Computed values

* NaSnSb in P63mc: r2SCAN+rVV10 computed bandgap 0.00 eV